With LAK ΔSCF on r2SCAN geometries, we obtain for an O atom (neighbours Ga at 1.88 Å (which has 4 O), Ga at 1.99 Å (4 O), Zn at 2.11 Å (4 O), Ga at 2.12 Å (4 O); 3.59 Å from the defect) at interstitial H (charge -1; as H on metal; nearest metals Ga at 1.6 Å, In at 2.1 Å, Zn at 2.9 Å, Zn at 3.4 Å and Zn at 3.4 Å) in a-In–Ga–Zn–O with cation ratio In:Ga:Zn = 1:2:1 (remark: not checked against measurements; a learned potential made the glass; usually not the lowest form at this charge; includes a lasting rearrangement of the glass; without the cell's charged background, about 0.2 eV higher per unit of positive charge) an O 1s core-level shift (CLS) from the mean O binding energy in the pristine film of 0.70 eV.

Calculations on HCOOH(ads) → COOH(ads) + H(ads) on Ru(10-15) at an O precoverage of 8.9 nm⁻² (1.35 nm² cell) with harmonic transition-state theory on optB88-vdW//rev-vdW-DF2 (remark: the same calculation in rev-vdW-DF2 missed its lab check on clean surfaces' barriers; the layer rearranges into a higher form than its reference, and a lower one may exist; the search may have missed a lower arrangement of the layer; any barrier to entering the layer is left out) yield a common logarithm of the reaction probability per surface collision from the gas phase at 300 °C, layer blocking not included of -4.1.

With harmonic transition-state theory on rev-vdW-DF2, we obtain for the reaction SiH2I2* → SiHI2* + H* on Si-terminated CoSi2(111) precovered with 3.4 acac per nm² (1.49 nm² cell, acac: acetylacetonate) (remark: this method missed its lab check on clean surfaces' barriers; the surface itself rearranges; the layer rearranges into a lower form than its reference; the layer has a lower arrangement that the search missed; counts from the reactant's rearranged layer; the top may be too high, as its layer is in a higher form than the reactant's) a log10 kf(200 °C) in s⁻¹ of -0.4, a log10 kf(300 °C) in s⁻¹ of 1.9 and a log10 kf(400 °C) in s⁻¹ of 3.5.

With DLPNO-CCSD(T)/CBS//B3LYP-D4 plus ωB97M-V/SMD solvation with no outer waters, we obtain for the aqueous equilibrium [WO2(OH)2(H2O)2] + C2H4O2 ⇌ [WO2(C2H3O2)(OH)(H2O)2] + H2O (ligand, in any protonation state: acetate) (remark: not checked against measurements, and ωB97M-V/SMD's mean absolute error on binding constants is 9.3 log units) a log10(Keq) at T = 25 °C of -0.7.